{"formula": "a-InGaZnO4 cooled at a rate of 270 × 10¹² K/s", "case": "O atom (bonded to 1 In, 1 Ga and 1 Zn; 2.66 Å from the defect) at interstitial H (charge +1; as a hydroxyl; nearest metals Zn at 2.3 Å, In at 2.5 Å, Zn at 2.8 Å, In at 2.9 Å and Zn at 3.1 Å)", "xc": "r2SCAN meta-GGA", "remark": "such values missed their lab check; a learned potential made the glass", "oxygen-17 quadrupolar coupling C_Q [MHz]": 5.43, "quadrupole asymmetry parameter η": 0.37}